Simulation summary

At the DFT (PBEsol) level, MgO (space group Fm-3m) (in shear on (110) along [001], other stresses relaxed) (remark: past the first instability in r2SCAN) shows a true shear stress τ at γ = 38.5% of 34.7 GPa.
At the DFT (r2SCAN) level, W (space group Im3̄m) (fully relaxed (110)[001] shear deformation) shows a true shear stress τ at γ = 1.4% of 2.22 GPa, a true shear stress τ at γ = 3.5% of 5.37 GPa, a true shear stress τ at γ = 7% of 10.4 GPa, a true shear stress τ at γ = 10.5% of 15.2 GPa, a true shear stress τ at γ = 14% of 19.0 GPa and a true shear stress τ at γ = 17.5% of 22.3 GPa.
At the DFT (PBEsol) level, Pt (space group Fm3̄m) (fully relaxed (110)[001] shear deformation) (remark: sensitive to the electronic smearing; past the first instability in r2SCAN) shows a true shear stress τ at γ = 7% of 4.78 GPa, a true shear stress τ at γ = 10.5% of 6.48 GPa, a true shear stress τ at γ = 14% of 7.61 GPa, a true shear stress τ at γ = 15.8% of 7.88 GPa, a true shear stress τ at γ = 17.5% of 7.99 GPa and a true shear stress τ at γ = 21% of 7.70 GPa.
According to DFT (r2SCAN), CdTe (space group F4̄3m) (fully relaxed (111)[112̄] shear deformation) has a true shear stress τ at γ = 42% of 1.95 GPa, a true shear stress τ at γ = 45.5% of 2.02 GPa, a true shear stress τ at γ = 49% of 2.08 GPa, a true shear stress τ at γ = 51.3% of 2.07 GPa, a true shear stress τ at γ = 52.5% of 2.08 GPa and a true shear stress τ at γ = 54.2% of 2.05 GPa.
According to DFT (r2SCAN), MoSi2 (space group I4/mmm) (C11b structure, under a constant hydrostatic tension of 2 GPa, in shear on (110) along [1-11], other stresses relaxed, stress and strain counted from the hydrostatic state) has a true shear stress τ at γ = 21% of 29.4 GPa, a true shear stress τ at γ = 24.5% of 30.5 GPa, a true shear stress τ at γ = 28% of 30.1 GPa and a true shear stress τ at γ = 31.5% of 27.9 GPa.
According to RPBE, Al (space group Fm-3m) (in shear on (111) along [-1-12], other stresses relaxed) has a true shear stress τ at γ = 1.4% of 0.39 GPa, a true shear stress τ at γ = 3.5% of 0.99 GPa, a true shear stress τ at γ = 7% of 1.99 GPa, a true shear stress τ at γ = 10.5% of 3.01 GPa and a true shear stress τ at γ = 14% of 3.84 GPa.
According to DFT (r2SCAN), an ordered alloy formed by replacing 1 out of every 16 Si atoms with Zn in Si (space group Fd3̄m) (cell formula Si₁₅Zn, SG F4̄3m, charge 0, shear plane (111), shear direction [112̄], other σ_ij = 0) has a true shear stress τ at γ = 21% of 6.75 GPa, a true shear stress τ at γ = 24.5% of 7.24 GPa, a true shear stress τ at γ = 28% of 7.65 GPa, a true shear stress τ at γ = 31.5% of 7.99 GPa, a true shear stress τ at γ = 35% of 8.03 GPa and a true shear stress τ at γ = 38.5% of 7.85 GPa.
At the DFT (r2SCAN) level, HfO2 (space group P21/c) (baddeleyite structure, axes a < b < c, β = 100°, in shear on (011) along [-100], other stresses relaxed) shows a true shear stress τ at γ = 1.4% of 1.56 GPa, a true shear stress τ at γ = 3.5% of 3.97 GPa, a true shear stress τ at γ = 7% of 7.99 GPa, a true shear stress τ at γ = 10.5% of 11.9 GPa, a true shear stress τ at γ = 14% of 15.5 GPa and a true shear stress τ at γ = 15.8% of 16.9 GPa.
At the RPBE level, SiC (space group P6₃mc) (4H, (0001)[21̄1̄0] shear, all other stress components relaxed) shows a true shear stress τ at γ = 21% of 26.7 GPa, a true shear stress τ at γ = 24.5% of 29.0 GPa, a true shear stress τ at γ = 28% of 30.5 GPa, a true shear stress τ at γ = 31.5% of 30.7 GPa and a true shear stress τ at γ = 33.2% of 30.5 GPa.
According to DFT (r2SCAN), AlN (space group P6₃mc) (wurtzite-type, sheared along [21̄1̄0] on (0001) with the remaining stresses relaxed to zero) has a true shear stress τ at γ = 1.4% of 1.74 GPa, a true shear stress τ at γ = 3.5% of 4.31 GPa, a true shear stress τ at γ = 7% of 8.40 GPa, a true shear stress τ at γ = 10.5% of 12.1 GPa, a true shear stress τ at γ = 14% of 15.2 GPa and a true shear stress τ at γ = 17.5% of 17.7 GPa.
At the RPBE level, C (space group Fd3̄m) (sheared along [112̄] on (111) with all other stress components relaxed to a constant 2 GPa hydrostatic tension, stress and strain in excess of their hydrostatic values) shows a true shear stress τ at γ = 1.4% of 6.63 GPa, a true shear stress τ at γ = 3.5% of 16.3 GPa, a true shear stress τ at γ = 7% of 31.3 GPa, a true shear stress τ at γ = 10.5% of 45.0 GPa, a true shear stress τ at γ = 14% of 57.2 GPa and a true shear stress τ at γ = 17.5% of 67.7 GPa.
According to DFT (PBEsol), WC (space group P6̄m2) (WC-type, (0001)[11̄00] shear, other stress components relaxed) has a true shear stress τ at γ = 15.7% of 36.9 GPa, a true shear stress τ at γ = 17.5% of 36.1 GPa and a true shear stress τ at γ = 21% of 32.5 GPa.
At the RPBE level, CoSi₂ (space group Fm3̄m) (cubic fluorite, shear plane (001), shear direction [100], all other σ_ij = 0) (remark: past the first instability in r2SCAN) shows a true shear stress τ at γ = 10.5% of 6.25 GPa, a true shear stress τ at γ = 12.2% of 6.53 GPa, a true shear stress τ at γ = 13.1% of 6.54 GPa, a true shear stress τ at γ = 14% of 6.57 GPa, a true shear stress τ at γ = 17.5% of 7.49 GPa and a true shear stress τ at γ = 21% of 8.98 GPa.
According to DFT (r2SCAN), CaF₂ (space group Fm3̄m) (cubic fluorite, shear plane (111), shear direction [112̄], all other σ_ij = 0) (remark: past the first instability in r2SCAN) has a true shear stress τ at γ = 17.5% of 8.29 GPa, a true shear stress τ at γ = 21% of 9.51 GPa, a true shear stress τ at γ = 24.5% of 10.1 GPa, a true shear stress τ at γ = 25.4% of 10.0 GPa, a true shear stress τ at γ = 26.2% of 9.92 GPa and a true shear stress τ at γ = 27.1% of 9.87 GPa.
At the DFT (PBEsol) level, an ordered alloy formed by replacing 1 out of every 8 Ga atoms with Cd in GaN (space group P6₃mc) (WZ structure, P3m1 Ga₇CdN₈ cell, charge state q = 0, (101̄0)[1̄21̄0] shear loading, other σ_ij = 0) shows a true shear stress τ at γ = 21% of 13.9 GPa, a true shear stress τ at γ = 24.5% of 14.7 GPa, a true shear stress τ at γ = 26.2% of 14.7 GPa and a true shear stress τ at γ = 28% of 14.0 GPa.
At the DFT (r2SCAN) level, Ru (space group P63/mmc) (under a constant hydrostatic pressure of 4 GPa, in shear on (0001) along [1-100], other stresses relaxed, stress and strain counted from the hydrostatic state) shows a true shear stress τ at γ = 17.5% of 10.5 GPa.
At the RPBE level, GaAs (space group F4̄3m) (sheared along [112̄] on (111) with all other stress components relaxed to a constant 2 GPa hydrostatic tension, stress and strain in excess of their hydrostatic values) shows a true shear stress τ at γ = 42% of 5.37 GPa and a true shear stress τ at γ = 45.5% of 5.29 GPa.
At the DFT (PBEsol) level, Ge (space group Fd3̄m) (fully relaxed (110)[11̄0] shear deformation) shows a true shear stress τ at γ = 21% of 5.26 GPa, a true shear stress τ at γ = 24.5% of 5.37 GPa, a true shear stress τ at γ = 28% of 5.43 GPa and a true shear stress τ at γ = 31.5% of 5.22 GPa.
According to RPBE, TiN (space group Fm3̄m) (sheared along [11̄0] on (110) with all other stress components relaxed to a constant 2 GPa hydrostatic tension, stress and strain in excess of their hydrostatic values) has a true shear stress τ at γ = 1.4% of 2.88 GPa, a true shear stress τ at γ = 3.5% of 7.01 GPa, a true shear stress τ at γ = 7% of 13.4 GPa and a true shear stress τ at γ = 10.5% of 19.0 GPa.
According to RPBE, Ir (space group Fm3̄m) (fully relaxed (111)[1̄1̄2] shear deformation) has a true shear stress τ at γ = 1.4% of 2.70 GPa, a true shear stress τ at γ = 3.5% of 6.87 GPa, a true shear stress τ at γ = 7% of 13.8 GPa, a true shear stress τ at γ = 10.5% of 19.9 GPa and a true shear stress τ at γ = 14% of 24.6 GPa.
At the DFT (r2SCAN) level, InP (space group F4̄3m) (fully relaxed (111)[1̄1̄2] shear deformation) shows a true shear stress τ at γ = 21% of 6.85 GPa, a true shear stress τ at γ = 24.5% of 7.86 GPa and a true shear stress τ at γ = 28% of 8.56 GPa.
According to RPBE, Rh (space group Fm3̄m) ((111)[112̄] shear at a constant hydrostatic pressure of 8 GPa, other stress components relaxed, stress and strain relative to the hydrostatic state) has a true shear stress τ at γ = 1.4% of 1.93 GPa, a true shear stress τ at γ = 3.5% of 4.65 GPa, a true shear stress τ at γ = 7% of 8.49 GPa, a true shear stress τ at γ = 10.5% of 11.2 GPa, a true shear stress τ at γ = 12.2% of 12.0 GPa and a true shear stress τ at γ = 14% of 12.4 GPa.
At the DFT (r2SCAN) level, Cu (space group Fm3̄m) (fully relaxed (111)[1̄1̄2] shear deformation) shows a true shear stress τ at γ = 1.4% of 0.55 GPa, a true shear stress τ at γ = 3.5% of 1.50 GPa, a true shear stress τ at γ = 7% of 3.30 GPa and a true shear stress τ at γ = 10.5% of 5.23 GPa.
According to DFT (PBEsol), RhAl (space group Pm3̄m) (fully relaxed (112)[1̄1̄1] shear deformation) has a true shear stress τ at γ = 38.5% of 13.1 GPa and a true shear stress τ at γ = 42% of 12.8 GPa.
At the DFT (r2SCAN) level, Mo (space group Im3̄m) (sheared along [1̄1̄1] on (112) with all other stress components relaxed to a constant 2 GPa hydrostatic tension, stress and strain in excess of their hydrostatic values) shows a true shear stress τ at γ = 1.4% of 1.85 GPa, a true shear stress τ at γ = 3.5% of 4.70 GPa, a true shear stress τ at γ = 7% of 9.11 GPa, a true shear stress τ at γ = 10.5% of 12.8 GPa, a true shear stress τ at γ = 14% of 15.3 GPa and a true shear stress τ at γ = 15.8% of 15.9 GPa.
According to DFT (r2SCAN), NiAl (space group Pm3̄m) (fully relaxed (123)[1̄1̄1] shear deformation) has a true shear stress τ at γ = 21% of 6.45 GPa, a true shear stress τ at γ = 24.5% of 7.07 GPa, a true shear stress τ at γ = 28% of 7.49 GPa, a true shear stress τ at γ = 29.8% of 7.91 GPa, a true shear stress τ at γ = 31.5% of 8.09 GPa and a true shear stress τ at γ = 35% of 8.30 GPa.
According to RPBE, SiO₂ (space group P3₁21) (α-quartz structure, (011̄1)[1̄21̄3̄] shear, all other stress components relaxed) (remark: the indices depend on the axes' setting, which may be turned 180° about c from the usual one) has a true shear stress τ at γ = 21% of 7.51 GPa, a true shear stress τ at γ = 24.5% of 8.89 GPa, a true shear stress τ at γ = 28% of 10.2 GPa, a true shear stress τ at γ = 31.5% of 11.4 GPa and a true shear stress τ at γ = 33.2% of 12.0 GPa.
According to DFT (r2SCAN), ZrB2 (space group P6/mmm) (AlB2-type structure, in shear on (0001) along [2-1-10], other stresses relaxed) has a true shear stress τ at γ = 1.4% of 3.59 GPa, a true shear stress τ at γ = 3.5% of 8.91 GPa, a true shear stress τ at γ = 7% of 17.4 GPa, a true shear stress τ at γ = 10.5% of 25.0 GPa, a true shear stress τ at γ = 14% of 31.4 GPa and a true shear stress τ at γ = 17.5% of 36.5 GPa.
At the DFT (PBEsol) level, TaN (space group Fm3̄m) (fully relaxed (111)[112̄] shear deformation) (remark: in r2SCAN the structure is unstable, or nearly so, even before it's strained) shows a true shear stress τ at γ = 14% of 9.15 GPa.
At the DFT (r2SCAN) level, Nb (space group Im3̄m) (fully relaxed (110)[11̄1] shear deformation) (remark: the structure may change to another form before the highest stress) shows a true shear stress τ at γ = 2.4% of 0.18 GPa, a true shear stress τ at γ = 3.5% of 0.45 GPa, a true shear stress τ at γ = 5.2% of 1.08 GPa, a true shear stress τ at γ = 7% of 1.80 GPa, a true shear stress τ at γ = 10.5% of 3.38 GPa and a true shear stress τ at γ = 14% of 4.88 GPa.
At the RPBE level, Ni (space group Fm3̄m) (fully relaxed (001)[100] shear deformation) shows a true shear stress τ at γ = 17.5% of 4.56 GPa.
According to RPBE, La₂O₃ (space group P3̄m1) (A-type structure, in shear on (11-20) along [0001], other stresses relaxed) (remark: the indices depend on the axes' setting, which may be turned 180° about c from the usual one) has a true shear stress τ at γ = 42% of 5.79 GPa, a true shear stress τ at γ = 45.5% of 5.91 GPa and a true shear stress τ at γ = 46.4% of 5.90 GPa.